## orthorhombic LaInSe2 (space group Amm2, #38)
r2SCAN+rVV10 shifted to the HSE06 gap results
calculated offset of the absorption onset above the band gap: 0.47 eV
optical absorption edge at 10 μm⁻¹ (direct transitions only): 1.28 eV
direct absorption coefficient at 589 nm: 50 per μm
maximum theoretical PV efficiency for a 0.5-micrometer-thick absorber (direct absorption only): 4.4 %